Calculated properties

We ran r2SCAN meta-GGA on Zn2TiMoN4 [No. 7] and found that its volume is 12.3 Å3/atom. We ran r2SCAN meta-GGA on Zr2Nb2Mn6ZnGa [No. 164] and found that its calculated VBM–CBM gap is 0.00 eV. When Ni7Mn8O24 [P-3] is calculated with HSE06 hybrid DFT, the total magnetic moment per atom is 0.21 μB per atom. When Ti7Tc3O20 [I41md] is calculated with r2SCAN+U, the stabilization energy of the best altermagnetic state over the best non-altermagnetic state is 0.4 meV per magnetic atom, the avg. altermagnetic splitting ΔE_avg is 0.112 eV and the maximum altermagnetic spin splitting is 0.47 eV.